Simulation summary

DFT-HSE06 predicts that tetragonal ZrPd2Al5 in I4/mmm has a calculated band gap of 0.0 eV.